r2SCAN+rVV10 run on zinc-blende-type AlN alloyed with Mg and W at cation fractions of 37.5% and 12.5%, respectively, zero external stress, random alloy modelled by one Al24Mg18W6N48 SQS finished: cell volume normalised by the number of cation sites = 23.40 Å3
ωB97M-V/SMD//B3LYP-D4 run on aqueous cleavage of the Si-O bond of Si(SiH3)3-OH (a cluster model of silicon) by F⁻, associative pathway, 3 additional explicit waters, etchant concentration 1 mol/L (remark: this method missed its lab check) finished: Gibbs free energy of the product complex relative to the separated reactants at 25 °C = 82.9 kJ/mol
HSE06 (relaxed in HSE06) run on substitutional H on an O site in amorphous indium silicon oxide (In/Si = 14/1), Fermi level at E_c, μ referenced to ½E[O2] and ½E[H2] (remark: a learned potential made the glass; not checked against measurements; some of its traps are shallow in r2SCAN, and may ionise in a larger cell; at some sites another trap is over 1 eV lower) finished: SD of E_form over sites (charge state -1) = 1.07 eV
r2SCAN with HSE06 band edges run on anosovite-type tantalum(V) nitride, tantalum-site gold (Au_Ta), 8f Wyckoff site, 6 N neighbours, mean distance 2.09 Å finished: ZPL for capture of a valence-band hole (initial charge state -2) = 1.20 eV